Computed values

| formula | symmetry | theory | remark | formation energy per atom [eV atom⁻¹] |
|---|---|---|---|---|
| SrPb2Te3 | P-3m1, no. 164 | r2SCAN+rVV10 | doubtful: it includes the strain energy of another functional's geometry | -0.99 |